First-principles data

[r2SCAN+rVV10] amorphous Si oxynitride with 66% N (remark: a learned potential made the glass): electronic contribution to the dielectric constant = 3.49, static dielectric constant ε0 = 7.13
[r2SCAN+rVV10] a-Ge–S (15 at.% Ge and 85 at.% S) (remark: a learned potential made the glass): electronic contribution to the dielectric constant = 4.46, static dielectric constant ε0 = 5.30